First-principles data

compound	case	theory	remark	Zr 3d5/2 core ionization energy (relative to the vacuum level of the surface with no adsorbate, calibrated using one experimental peak) [eV]
hydroxylated (-111) surface of monoclinic ZrO2 with 4.5 bridging OH groups per nm²	surface Zr atom (bonded to H and 6 O; 1.2 Å below the adsorbate-free surface's top heavy atom) beside intact adsorbed Si2H6, adsorbate coverage of 0.75 per nm²	HSE06 ΔSCF on r2SCAN+rVV10 geometries	its lab check passed, but had no case like this; its calibration, in a metal, may not carry over; a bond of the surface opens; less sure for a transition metal in a compound	186.16